Formula	Symmetry	Case	Method	Remark	Result
tetragonal SrSi<sub>2</sub>	-	Ba atom occupying a Sr lattice site, 1-in-10 replacement	HISS	-	density of states N(E) averaged over approximately E<sub>F</sub> ± 0.4 eV 0.237 states/eV per atom
V<sub>2</sub>Sc<sub>2</sub>O<sub>7</sub>	C2/m	(010) facet, d<sub>slab</sub> = 4.4 Å	DFT-HSE06	-	mean nearest-neighbour distance 1.832 angstrom; slab thickness d between the centres of the outermost atoms 3.073 angstrom; minimum interatomic distance 1.747 angstrom
HfZr2S2Se4	Cm	-	TM	doubtful	conduction-band effective mass 0.56 m_0
ZnHf<sub>2</sub>N	R-3m	(11-20) facet, d<sub>slab</sub> = 6.4 Å	DFT-PBEsol	-	work function 3.30 eV